Sc$_4$SiSe$_2$ (space group Cmcm) by r2SCAN => formation energy -1.27 eV atom⁻¹
Ni$_2$FeGa (space group P4/mmm) by r2SCAN => cell volume per atom 11.7 Å3/atom
ZnNiCrO(PO4)2 (space group Pnma) by r²SCAN+U => effective electron mass in the b direction 4.8 m_0, electron effective mass along the c axis 19 m_0
La3Cu3Zn8 (space group Immm) by r2SCAN => reflectivity (450 nm) 62 %, reflectivity (550 nm) 63 %, reflectivity (633 nm) 64 %, reflectivity (650 nm) 65 %
CsMgScS$_3$ (space group Cmcm) by r²SCAN+rVV10 shifted to the HSE06 gap => refractive index n$_a$ at 589 nm 2.32, refractive index for 589 nm light polarised parallel to the b-axis 2.18, refractive index n$_c$ at 589 nm 2.27
Zr$_6$RhGa$_2$ (space group P-62m) by r2SCAN => average Zr Bader charge 0.92 e, average Rh Bader charge -2.25 e, average Ga Bader charge -1.65 e
Hf$_2$PdSi$_2$ (space group P4/mbm) by r2SCAN => formation energy -0.88 eV atom⁻¹
V$_4$ZnGeN$_2$ (space group P-6m2) by r2SCAN => average V Bader charge 1.23 e, average Zn Bader charge -0.59 e, average Ge Bader charge -0.81 e, average N Bader charge -1.76 e
O3-type NaVS$_2$ by r2SCAN => net magnetization 0.32 T, spin polarization ratio at the Fermi level 100 %
Au$_3$In$_2$Bi (space group Cmcm) by r2SCAN => unscreened intraband plasma energy 5.59 eV, minimum unscreened plasma energy over polarizations 5.27 eV, lowest plasmon energy 9.79 eV, plasmonic quality factor −ε$_1$/ε$_2$ at 633 nm 1.1, solar absorptance of an opaque sample 23 %, luminous transmittance of a 10 nm thick film 21 %
Sm$_7$VO$_4$Se$_8$ (space group Pbam) by r2SCAN => average Sm Bader charge 2.00 e, average V Bader charge 1.62 e, average O Bader charge -1.37 e, average Se Bader charge -1.26 e
Ti4NbCo (space group C2/m) by r2SCAN => Drude plasma energy ħΩ_p 3.21 eV, Fermi velocity v$_F$ (rms) 2.41 ×10⁵ m/s, ρ$_{0λ}$ product 12.6 ×10⁻¹⁶ Ω m², ω$_p$,min 2.65 eV, maximum plasma frequency 3.74 eV, ρλ along the most favorable axis 9.27 ×10⁻¹⁶ Ω m²
Ba$_5$Mg$_4$Au$_4$ (space group I4/m) by r2SCAN => shortest Mg–Au distance 2.82 Å, shortest Ba–Au distance 3.37 Å
BaIrSi (space group Cmce) by r2SCAN => formation energy -0.84 eV atom⁻¹
Cu$_2$CdGeTeSe$_3$ (space group Cm) by r²SCAN+rVV10 => conduction-band effective mass normal to the (001) plane 0.047 m_0, effective electron mass in the b direction 0.054 m_0, electron effective mass along [100] 0.067 m_0
Ni$_5$AlSi$_2$ (space group Pbam) by r2SCAN => ρλ product along the least favorable axis 16.0 ×10⁻¹⁶ Ω m²
GdCdTiSbO$_7$ (space group Imma) by r2SCAN => energy above the hull (EAH) 0.0 meV per atom, crystal binding energy relative to isolated atoms 5.52 eV atom⁻¹, ρ$_{calc}$ 6.80 g/cm3, SOC-corrected formation energy -2.591 eV atom⁻¹
CaEuZn$_2$Ge$_2$ (space group P-3m1) by r2SCAN => site-projected magnetic moment of Eu 6.83 μ_B
Cs2MgInSb2 (space group Ibam) by r²SCAN+rVV10 => electronic density of states at the Fermi level N(E$_F$) 0.13 per eV per atom
C$_9$H$_{18}$N$_4$O$_6$ (space group P1) by r²SCAN+rVV10 shifted to the HSE06 gap => long-wavelength refractive index 1.59, optical dielectric constant 2.54, refractive index at 589 nm 1.61, long-wavelength birefringence 0.152, Δn at 589 nm 0.160, constringence 57
NiCu$_6$ (space group R-3m) by r2SCAN => reflectivity (450 nm) 62 %, reflectivity (550 nm) 68 %, reflectivity (633 nm) 72 %, reflectivity (650 nm) 72 %
Ca$_3$Ag$_2$Ge$_3$ (space group Cmcm) by r2SCAN => Drude plasma energy ħΩ_p 3.11 eV, Fermi velocity v$_F$ (rms) 4.65 ×10⁵ m/s, ρ$_{0λ}$ product 25.6 ×10⁻¹⁶ Ω m², ω$_p$,min 2.09 eV, maximum plasma frequency 4.00 eV, ρλ along the most favorable axis 16.2 ×10⁻¹⁶ Ω m²
LaW$_8$O$_{24}$ (space group I4/mmm) by r²SCAN+U => ρ$_{calc}$ 7.39 g/cm3
YFe$_4$Si (space group Cmmm) by r2SCAN => ρλ product along the least favorable axis 42.9 ×10⁻¹⁶ Ω m²